First-principles data

When CrTiZrN3 in Imm2 is calculated with DFT (PBE), the longest center-to-vertex distance in the Cr coordination polyhedron is 2.198 Å.